## amorphous SiO2 with 4.1 OH per nm², reaction O-[C3H9Si]* + MoCp2H2 → O-MoH(C5H5)2* + [C3H9Si]H (MoCp2H2 = bis(cyclopentadienyl)dihydridomolybdenum) at a full inhibitor layer of (dimethylamino)trimethylsilane (bound by SiMe3(NMe2) + H* → SiC3H9* + C2H7N; 2.8 per nm²), less one molecule per cell,, 1.45 nm² cell, gas at 10 Pa
transition-state theory on ωB97M-V//r²SCAN+rVV10 results
remark: not checked against measurements; from a constrained structure, not a true saddle; one patch of a glass that a learned potential made; the slab has a lower form; with estimated vibrations
log10 of the net rate per site in s⁻¹ at 150 °C, ignoring competing reactions: -30.9
log10 of the net rate per site in s⁻¹ at 250 °C, ignoring competing reactions: -25.1
log10 of the net rate per site in s⁻¹ at 350 °C, ignoring competing reactions: -21.1